DFT results

Calculations on Ba5Mn3O12F [P63/m] with DFT-HSE06 yield a calculated Eg of 3.64 eV.

Calculations on NiPt3O6 [Cmmm] with r2SCAN+U yield an average spin moment ms per Ni site including the moments it induces of 2 Bohr magnetons.

Calculations on tetragonal double perovskite CdO6Sr2W [I4/m] with r2SCAN shifted to the HSE06 gap yield an ordinary refractive index at 589 nm of 2.11 and a refractive index nc at 589 nm of 2.12.

Calculations on AlPd3Ti [Cmcm] with DFT-r2SCAN yield an EFG tensor eigenvalue Vzz for Ti of 1.30 ×10²¹ V/m², an EFG asymmetry parameter η at the Ti site of 0.01, a Ti quadrupolar coupling magnitude of 7.74 MHz, a highest ν_NQR(Ti) of 1.66 MHz, an EFG tensor eigenvalue Vzz for Al of 0.73 ×10²¹ V/m² and an EFG asymmetry parameter η at the Al site of 0.25.

With DFT-HSE06, we obtain for Fe3NbO24P6 [R3] a calculated single-spin-channel band gap of 3.99 eV.

Calculations on O8P2U [C2/m] with r2SCAN+rVV10 yield an EFG tensor eigenvalue Vzz for U of -59.9 ×10²¹ V/m² and an EFG asymmetry parameter η at the U site of 0.74.

With DFT-r2SCAN, we obtain for MgRh6Ir [Fm-3m] a B0 of 256 GPa.

With DFT-r2SCAN, we obtain for Cu4Ni2Y [I4/mmm] a Ni–Ni nearest-neighbor distance of 2.40 Å, a Cu–Cu nearest-neighbor distance of 2.41 Å and a minimum yttrium–copper bond distance d_min of 2.69 Å.

Calculations on O6Ru2Sr [P6_3/mcm] with r2SCAN shifted to the HSE06 gap yield an ordinary refractive index at 589 nm of 3.08 and a refractive index nc at 589 nm of 2.41.

Calculations on FeNi4Pd [C2/m] with DFT-r2SCAN yield a magnetisation μ0M of 1.06 T and a spin polarization of the density of states at the Fermi level of -59 %.

Calculations on BiFeO4Sr [P2_1/m] with r2SCAN+U yield a pressure derivative of the band gap of -38.8 meV/GPa, a calculated volume deformation potential of the band gap aV of 1.82 eV, a calculated hydrostatic deformation potential of the lowest direct gap (dE/d ln V) of 1.60 eV, a d ln M/d ln V of 0.02 and a bulk modulus of 46.9 GPa.

Calculations on GeRh5Ti6 [Immm] with DFT-r2SCAN yield a 3d-projected local density of states at the Fermi level per eV per titanium atom of 1.01, a 4d-projected local density of states at the Fermi level per eV per rhodium atom of 0.37, a 4s-projected local density of states at the Fermi level per eV per germanium atom of 0.028 and a 4p-projected local density of states at the Fermi level per eV per germanium atom of 0.14.

Calculations on BeBr4In2 [P2_1/m] with r2SCAN+rVV10 shifted to the HSE06 gap yield a n(0) of 2.18, an ε_inf of 4.74, a refractive index n (λ = 589 nm) of 2.30, a birefringence Δn at long wavelengths of 0.045, an optical anisotropy Δn (589 nm) of 0.048 and an Abbe value of 13.

Calculations on FeO4Ti [I-4m2] with r2SCAN+U yield a 11 component of the elastic stiffness tensor in Voigt notation of 342 GPa, a 12 component of the elastic stiffness tensor in Voigt notation of 92.8 GPa, a 13 component of the elastic stiffness tensor in Voigt notation of 123 GPa, a 33 component of the elastic stiffness tensor in Voigt notation of 188 GPa, a 44 component of the elastic stiffness tensor in Voigt notation of 51.1 GPa and a 66 component of the elastic stiffness tensor in Voigt notation of 57.3 GPa.

With r2SCAN+rVV10, we obtain for BrPuSe [Pmmn] a minimum plutonium–bromine bond distance d_min of 2.89 Å and a minimum plutonium–selenium bond distance d_min of 2.91 Å.

Calculations on Tm2Te5O13 [P-1] with r2SCAN+rVV10 yield a Pugh's ratio B/G of 1.46, a vl of 3.84 km/s, a speed of sound (transverse waves) of 2.30 km/s, an average speed of sound of 2.54 km/s, a Debye temp. of 309 K and a κph,min of 0.78 W/(m·K).